{"formula": "PtTiO₄", "sg": "Cmmm, no. 65", "case": "temperature: 300", "xc": "Boltzmann equation in r2SCAN", "mean κ_lat at T = 300 K obtained by solving the phonon Boltzmann equation with r2SCAN force constants [W m⁻¹ K⁻¹]": 20.59, "lattice thermal conductivity along the least conductive direction at 300 K (BTE, r2SCAN) [W m⁻¹ K⁻¹]": 12.25, "κL anisotropy (max/min) at 300 K from the r²SCAN phonon BTE": 3.01, "average relative linewidth ⟨Γ/ω⟩ at 300 K from the r2SCAN phonon Boltzmann equation [%]": 2.82, "fractional contribution of intermode tunnelling to κph at T = 300 K from the phonon Boltzmann equation in r2SCAN [%]": 2.26}